Computed values

[r2SCAN+D3(BJ)] orthorhombic Ag3VTe4 (space group Pmn21), substitutional bromine on the tellurium site (Br_Te) (site 3 of 3), site fraction 1/16: M_tot per cell = 1 μB, maximum local spin moment = 1.596 μB
[HISS] MgV2O6 (space group C2/m), As substituting for O (2-fold site), 1 in 36: M_tot per cell = 1 μB, maximum local spin moment = 0.611 μB
[rMGGAC] rhombohedral SrBi2S4 (space group R-3m), substitutional lead on the bismuth site (Pb_Bi), site fraction 1/8: M_tot per cell = 1 μB, maximum local spin moment = 0.167 μB
[optB88-vdW] HgZn2S2Se (space group R3m), As substituting for S (next to 4 Zn), 1 in 8 (remark: doubtful): M_tot per cell = 0.003 μB, maximum local spin moment = 0.000 μB
[DFT (r2SCAN)] orthorhombic TiVO4 (space group Pca21), substitutional chromium on the vanadium site (Cr_V), 12.5% Cr doping: M_tot per cell = 9 μB, maximum local spin moment = 2.457 μB
[hybrid DFT (HSE06)] monoclinic Si (space group C2/m), substitutional aluminum (Al_Si) (site 1 of 4), 2.08% Al doping (remark: doubtful): M_tot per cell = 0.250 μB, maximum local spin moment = 0.024 μB
[r2SCAN+rVV10] orthorhombic ScZnCrO4 (space group Imma), neutral antisite zinc on the chromium sublattice (Zn_Cr), supercell size: 28 atoms (remark: doubtful: the moment doesn't fit the electron count, so bands are partly filled on this k-mesh): M_tot per cell = 2.398 μB, maximum local spin moment = 2.519 μB
[DFT (r2SCAN)] rhombohedral CoGaB2O6 (space group R-3), neutral boron vacancy (V_B), supercell size: 40 atoms: M_tot per cell = 7 μB, maximum local spin moment = 2.967 μB
[TPSS] Ge3N4 (space group I41/amd), Nb substituting for Ge (4-fold site), 1 in 12 (remark: doubtful: the moment doesn't fit the electron count, so bands are partly filled on this k-mesh): M_tot per cell = 0.750 μB, maximum local spin moment = 0.526 μB
[HSEsol] tetragonal ScCoBN (space group P4/nmm), neutral antisite cobalt on the scandium sublattice (Co_Sc), supercell size: 32 atoms (remark: doubtful): M_tot per cell = 4.707 μB
[DFT (r2SCAN)] tetragonal SrCrO4 (space group I41/a), substitutional vanadium on the chromium site, 12.5% V doping: M_tot per cell = 1 μB, maximum local spin moment = 0.209 μB
[WC] orthorhombic Cd6S5Se (space group C222), neutral cadmium vacancy (V_Cd) (next to 4 S), supercell size: 24 atoms (remark: doubtful: the moment doesn't fit the electron count, so bands are partly filled on this k-mesh): M_tot per cell = 1.465 μB, maximum local spin moment = 0.192 μB
[DFT (r2SCAN)] tetragonal BaWO4, substitutional copper on the tungsten site (Cu_W), site fraction 1/4: M_tot per cell = 5 μB, maximum local spin moment = 1.108 μB
[DFT-PBEsol] monoclinic BaGa2O4 (space group Cc), substitutional tin on the gallium site (Sn_Ga) (site 1 of 2), site fraction 1/8: M_tot per cell = 1 μB, maximum local spin moment = 0.156 μB
[rev-vdW-DF2+U] alpha-Ga2O3, substitutional beryllium on the gallium site (Be_Ga), site fraction 1/16: M_tot per cell = 0.999 μB, maximum local spin moment = 0.160 μB
[DFT-PBEsol] rhombohedral Ga4Al2BP7 (space group R3m), substitutional germanium on the aluminum site (Ge_Al) (site 2 of 2), site fraction 1/6 (remark: doubtful: it relaxed to a cell whose proportions differ from the given one's by over 8%): M_tot per cell = 0.493 μB, maximum local spin moment = 0.059 μB
[rMS-RPBEl] 1T-VSe2, substitutional indium on the vanadium site (In_V), site fraction 1/9 (remark: doubtful): M_tot per cell = 8.175 μB, maximum local spin moment = 1.687 μB
[r2SCAN+D3(BJ)-ATM] Ba2BiTaO6 (space group R-3), Be substituting for Bi, 1 in 4 (remark: doubtful): M_tot per cell = 0.407 μB, maximum local spin moment = 0.021 μB
[DFT (r2SCAN)] InGaSSe, substitutional magnesium on the gallium site (Mg_Ga) in a sheet, site fraction 1/9: M_tot per cell = 1 μB, maximum local spin moment = 0.162 μB
[r2SCAN+rVV10] dreyerite (BiVO4), substitutional cobalt on the bismuth site (Co_Bi), site fraction 1/8: M_tot per cell = 4 μB, maximum local spin moment = 3.010 μB
[LDA (VWN)] Cu3Au-type CrPt3, substitutional silver on the chromium site (Ag_Cr), site fraction 1/8 (remark: doubtful): M_tot per cell = 16.84 μB
[DFT-PBEsol] tetragonal Mn2Fe3Ni3 (space group P4mm), neutral manganese vacancy (V_Mn) (next to 4 Fe and 8 Ni), supercell size: 32 atoms (remark: doubtful: a reported test of magnetic order or of stability may not show what is said of it): M_tot per cell = 2.598 μB, maximum local spin moment = 2.764 μB
[HISS] monoclinic Sr2FePbO6 (space group P21/c), neutral hydrogen interstitial (H_i), supercell size: 40 atoms (remark: not the ground state): M_tot per cell = 17 μB, maximum local spin moment = 4.047 μB
[WC] KNiRhCl6 (space group P312), neutral Cl vacancy, 27-atom cell: M_tot per cell = 5 μB, maximum local spin moment = 1.421 μB
[mBJ] tetragonal ordered Mg0.2Cd0.8O (space group I-4), substitutional nitrogen on the oxygen site (N_O) (next to 4 Cd), site fraction 1/20: M_tot per cell = 1 μB, maximum local spin moment = 0.642 μB
[mBJ] hexagonal Ba2TlPCl2 (space group P-6m2), neutral antisite thallium on the barium sublattice (Tl_Ba), supercell size: 24 atoms: M_tot per cell = 1 μB, maximum local spin moment = 0.105 μB
[r2SCAN+rVV10] LaMnF5 (space group C2/c), Fe substituting for Mn, 1 in 4 (remark: not the ground state): M_tot per cell = 19 μB, maximum local spin moment = 4.372 μB
[optPBE-vdW] Ba2SrCaTe4 (space group P2/m), As substituting for Te (next to 3 Ba, 2 Ca and 1 Sr), 4.17% As: M_tot per cell = 1.003 μB, maximum local spin moment = 0.284 μB
[DFT-PBEsol] rhombohedral Ba3Sc4O9 (space group R-3m), substitutional manganese on the scandium site (Mn_Sc) (site 2 of 2), site fraction 1/12: M_tot per cell = 4 μB, maximum local spin moment = 3.256 μB
[HISS] orthorhombic In3AlN2P2 (space group Amm2), neutral phosphorus vacancy (V_P), supercell size: 32 atoms (remark: doubtful): M_tot per cell = 0.250 μB, maximum local spin moment = 0.023 μB
[DFT (r2SCAN)] cubic Ba2CoMoO6 (space group Fm-3m), substitutional tungsten on the molybdenum site (W_Mo), site fraction 1/4: M_tot per cell = 12 μB, maximum local spin moment = 2.722 μB
[DFT-PBEsol] scheelite-type LuVO4 (space group I41/a), substitutional tantalum on the lutetium site (Ta_Lu), site fraction 1/4: M_tot per cell = 1.997 μB, maximum local spin moment = 0.606 μB